Within r2SCAN, ordered In0.5Ga0.5S (space group I4/mcm) is found to have an unsigned quadrupole coupling constant (QCC) of Ga of 6.84 MHz, a highest nuclear quadrupole resonance frequency of gallium of 3.42 MHz, a Vzz(S) of -5.63 ×10²¹ V/m², a S-site field-gradient asymmetry parameter of 0.42, an unsigned quadrupole coupling constant (QCC) of S of 9.44 MHz and a highest nuclear quadrupole resonance frequency of sulfur of 4.86 MHz.
(NO2)ClO4 (space group C2/c) was studied in r2SCAN+rVV10, where its unsigned quadrupole coupling constant (QCC) of Cl equals 1.56 MHz and its highest nuclear quadrupole resonance frequency of chlorine equals 0.807 MHz.
BaNi2Cu (space group R-3m) was studied in r2SCAN, where its unsigned quadrupole coupling constant (QCC) of Ni equals 11.9 MHz, its highest nuclear quadrupole resonance frequency of nickel equals 5.97 MHz, its Vzz(Cu) equals 5.08 ×10²¹ V/m², its Cu-site field-gradient asymmetry parameter equals 0.00, its unsigned quadrupole coupling constant (QCC) of Cu equals 27.0 MHz and its highest nuclear quadrupole resonance frequency of copper equals 13.5 MHz.
Within r2SCAN, ordered Rb0.5K1.5O (space group P-4m2) is found to have an unsigned quadrupole coupling constant (QCC) of O of 0.461 MHz and a highest nuclear quadrupole resonance frequency of oxygen of 0.122 MHz.
Within r2SCAN, BaCo2Sn2 (space group C2/c) is found to have an unsigned quadrupole coupling constant (QCC) of Co of 30.1 MHz, a highest nuclear quadrupole resonance frequency of cobalt of 6.12 MHz, a Vzz(Sn) of 18.2 ×10²¹ V/m² and a Sn-site field-gradient asymmetry parameter of 0.71.
Pd7InBi2 (space group I4/mmm) was studied in r2SCAN, where its unsigned quadrupole coupling constant (QCC) of Bi equals 290 MHz and its highest nuclear quadrupole resonance frequency of bismuth equals 48.4 MHz.
Within r2SCAN, ScCu3Zn2 (space group P63/mmc) is found to have an unsigned quadrupole coupling constant (QCC) of Zn of 11.3 MHz and a highest nuclear quadrupole resonance frequency of zinc of 3.39 MHz.
Ca2LaNi3Pt6 (space group R-3m) was studied in r2SCAN, where its unsigned quadrupole coupling constant (QCC) of La equals 47.7 MHz and its highest nuclear quadrupole resonance frequency of lanthanum equals 10.2 MHz.